Simulation summary

interstitial O at the Σ5 (210)[001] symmetric tilt grain boundary in fcc Cu, one O atom per 0.14 nm² of boundary, pulled along its normal at 0 K with the lateral lattice held, 30-site bicrystal 3.6 Å across at its narrowest with boundaries 12 Å apart, strain counted from the clean bicrystal's length, tension positive; PBEsol; normal traction at 0% strain -5.8 GPa; normal traction at 3% strain 1.2 GPa; normal traction at 6% strain 6.6 GPa
O segregated interstitially to the Σ9 (114)[1-10] STGB in bcc W, one O atom per 0.21 nm² of boundary, pulled along its normal at 0 K with the lateral lattice held, 34-site bicrystal 4.5 Å across at its narrowest with boundaries 13 Å apart, strain counted from the clean bicrystal's length, tension positive; r2SCAN (remark: not fully relaxed); normal traction at 15% strain 17.7 GPa
fcc Al Σ5(210)[001] symmetric tilt grain boundary with substitutional Hg, one Hg atom per 0.18 nm² of boundary, pulled along its normal at 0 K with the lateral lattice held, 32-site bicrystal 4.0 Å across at its narrowest with boundaries 15 Å apart, strain counted from the clean bicrystal's length, tension positive; PBEsol (remark: not fully relaxed); normal traction at 18% strain 5.0 GPa
Σ5 (210)[001] symmetric tilt grain boundary in fcc Ir, pulled along its normal at 0 K with the lateral lattice held, 30-site bicrystal 3.9 Å across at its narrowest with boundaries 13 Å apart, 450 eV cutoff, strain counted from the clean bicrystal's length, tension positive; PBEsol (remark: a rearranged structure's, as it has already given way in part); normal traction at 9% strain 34.2 GPa; normal traction at 9.75% strain 35.9 GPa
C segregated interstitially to the Σ9 (114)[1-10] STGB in bcc Mo, one C atom per 0.21 nm² of boundary, pulled along its normal at 0 K with the lateral lattice held, 36-site bicrystal 4.5 Å across at its narrowest with boundaries 14 Å apart, strain counted from the clean bicrystal's length, tension positive; PBEsol; normal traction at 18% strain 38.5 GPa; normal traction at 18.75% strain 38.9 GPa